First-principles data

Mg5In2 (C2/m), +2% biaxial strain in the (100) plane by DFT-PBEsol => electronic density of states near the Fermi level (within about 0.4 eV) 0.368 states/eV per atom, direction-averaged in-plane stress σ_ip (positive for tension) 1.325 GPa
NiCo2Se4 (Fd-3m, no. 227), -2% equibiaxial strain in (001) by DFT (r2SCAN) => electronic density of states near the Fermi level (within about 0.4 eV) 0.457 states/eV per atom
SnMgSe2 (P4mm, no. 99), 4 GPa by LAK (remark: doubtful) => electronic density of states near the Fermi level (within about 0.4 eV) 0.107 states/eV per atom
Co4NiSn10 (I4/mmm, no. 139) by DFT (r2SCAN) => electronic density of states near the Fermi level (within about 0.4 eV) 0.412 states/eV per atom
ReAl6 (Cmcm) by DFT-PBEsol => electronic density of states near the Fermi level (within about 0.4 eV) 0.248 states/eV per atom
Re4S4SeTe3 (Pm) by DFT-PBE => electronic density of states near the Fermi level (within about 0.4 eV) 0.299 states/eV per atom
Hf3CN2 (P-3m1, no. 164), same cell size and shape as Ti3CN2 by PW91 => electronic density of states near the Fermi level (within about 0.4 eV) 0.206 states/eV per atom
Be12Ta (I4/mmm) by r2SCAN+rVV10 => electronic density of states near the Fermi level (within about 0.4 eV) 0.178 states/eV per atom
Si3Sb4 (P63/m, no. 176) by DFT-PBEsol (remark: doubtful) => electronic density of states near the Fermi level (within about 0.4 eV) 0.279 states/eV per atom
Ti2Ni2GeSi (Pmn21) by DFT-PBE (remark: doubtful: the average over energy may be far from the value at the Fermi level itself, and can even change the other way) => electronic density of states near the Fermi level (within about 0.4 eV) 0.571 states/eV per atom
NbWMo2Se8 (Pmm2, no. 25), -1.6% equibiaxial strain in (010) by PBE+D3(BJ) (remark: doubtful) => electronic density of states near the Fermi level (within about 0.4 eV) 0.278 states/eV per atom
TaSTe (F-43m), on the lattice of ReSTe by revPBE (remark: doubtful) => electronic density of states near the Fermi level (within about 0.4 eV) 0.665 states/eV per atom